DFT results

| formula | symmetry | case | functional | eQV_zz/h at the ⁷⁵As nucleus [MHz] | spin density integrated over the atom's Voronoi cell [electrons] |
|---|---|---|---|---|---|
| zinc-blende GaAs | F-43m | Ti on Ga's site, charge -1, spin 1, about Td symmetry, nucleus: As with 4 Ga at 2.44 to 2.45 Å, 6.21 Å from the atom with the most spin, mean of 12 alike | PBEsol on HSE06 geometries | -7.07 | 0.003 |